First-principles data

trigonal Zn2MgO3 (P3m1), at 8 gigapascals; DFT-PBEsol (remark: without LO-TO splitting); highest-frequency Γ mode without LO–TO splitting 622 1/cm
rhombohedral BiSbSTe2 (R3m); PET-MAD-S 1.6+D3(BJ) (machine-learned potential) (remark: without LO-TO splitting); highest-frequency Γ mode without LO–TO splitting 199 1/cm
TiNbO4 (Pmn21); SevenNet-l3i5 (machine-learned potential) (remark: without LO-TO splitting); highest-frequency Γ mode without LO–TO splitting 605 1/cm
tetragonal SnZrBa2O6 (P4/mmm), +1.5% [001] uniaxial strain; DFT-PBEsol (remark: without LO-TO splitting); highest-frequency Γ mode without LO–TO splitting 667 1/cm